DFT results

When the band of the O-H stretch of weakly hydrogen-bonded OH bonded to Hf and Si (one mode per cell) at the reacting site after the step Si-O-H* + HfCl4 → Si-O-HfCl3* + HCl (earlier: SiCl4 binds at O-H and loses Cl as HCl, then H2O replaces the grafted group's Cl with OH, releasing HCl (three times)) on α-cristobalite SiO2(101) with 4.9 single silanols per nm² (1.6 nm² cell) is calculated with rev-vdW-DF2 (remark: the product may have lower forms), the d_avg of the bonds involved in the stretching mode is 0.986 Å. We ran PBEsol at r²SCAN's lattice on the Si_{Hf}–C_{O} complex in o-HfO2 (Pca2_1, #29) (charge -2, at a 4-fold site of O, C1 symmetry) and found that its mean Si–O distance (defect Si to 2 O neighbours) is 1.710 Å and its C-Si bond distance at the defect site is 1.853 Å. When BH3 adsorbed on Ru(10-15) precovered with 1.8 acac per nm² (1.69 nm² cell, acac: acetylacetonate) is calculated with optB88-vdW//rev-vdW-DF2 (remark: the same calculation in rev-vdW-DF2 missed its lab check on clean surfaces), the Ead (negative = bound) is -2.74 eV.